Calculated properties

Task: estimate the LAK result for FeB-type HfB (space group #62).
Answer: density of states within about 0.2 eV of the Fermi level 0.357 states/eV per atom